DFT results

1. Ge at a Σ = 7 (321)[-111] symmetric tilt boundary in BCC Mo, one solute per 0.93 nm² of boundary area: RPBE (remark: the same calculation in r2SCAN missed its lab check) ΔE_seg for the most stable segregation site, bulk Mo substitutional reference (negative = attractive) -0.82 eV